Crystal	System	Theory	Remark	Result
the gas-phase dissociative electron attachment e⁻ + SnH2(OH2) → SnH2⁻ + H2O	-	B2GP-PLYP-D3(BJ)//ωB97X-D3(BJ)	not checked against measurements	thermochemical threshold energy at 0 K -0.65 eV
pseudomorphic Ni on graphene	-	rev-vdW-DF2	the same calculation in r2SCAN+rVV10 missed its lab check on wetting	energy per atom to add monolayer 1 from the unstrained bulk metal (negative if it wets) 1.31 eV; energy per atom to add monolayer 2 from the unstrained bulk metal 0.01 eV; energy per atom to add monolayer 3 from the unstrained bulk metal 0.03 eV; change in surface energy from the first monolayer, against the bulk metal 4.00 J/m²
one iridium atom on a suspended hexagonal BN single layer with a four-atom nanopore centred on a missing N site, its three neighbours also missing	-	rev-vdW-DF2 on r²SCAN+rVV10 geometries	the same calculation in r2SCAN+rVV10 missed its lab check	binding energy (at its deepest site, against the free atom, positive if bound) 7.95 eV; energy relative to an adatom on the pristine sheet (at its deepest site) -6.96 eV
clean Ta(110)	ordered monolayer of the thiol C4H10S (R-SH → RS* + ½ H2, R = butyl), surface density 3.72 molecules per nm², 2 in each cell	optB88-vdW on rev-vdW-DF2 geometries	not checked against measurements; noisy by about 0.05 eV	work function of the uncoated surface 4.99 eV